| Compound | System | Functional | Remark | Solute segregation energy to the energetically preferred site from a substitutional site in bulk TiSi$_2$ (negative if bound) [eV] |
|---|---|---|---|---|
| Ti-site Mn at the (113) twin boundary in the C54 phase of TiSi$_2$ | one solute atom per 0.72 nm², with a the shortest axis and c the longest | RPBE | not checked against measurements | -0.98 |
| Ta substituting for Ti at the coincidence interface of C54 TiSi2(001) with Si-terminated 3C-SiC(111) | one solute atom per 0.59 nm², matched at 3:7 surface cells, rotated by 10.7°, SiC strained by 1.6% and 1%, with a the shortest axis and c the longest | PBEsol | not checked against measurements; an idealized interface, with no sites tried inside the SiC | 0.14 |